First-principles data

Calculations on the (Al<sub>Ga</sub>–N<sub>i</sub>) defect complex in wurtzite gallium nitride (charge +1, Cs symmetry, local vibrational mode: the 5th highest of 6, in a phonon gap) with r²SCAN yield an angle of the mode eigenvector to the crystallographic c axis at the defect's aluminum atom of 89 degrees.